First-principles data

1. orthorhombic Ca$_3$MgS$_2$O$_2$ [Cmmm, orthorhombic]: mTASK hole mass (harmonic mean over directions) 1.064 m_e
2. Ni8AgCu4Sn3 [Pmmm], Ge substituting for Sn (site 1 of 2), 1 in 6: DFT (LDA) (remark: doubtful: it includes the strain energy of another functional's geometry) substitution energy -0.49 eV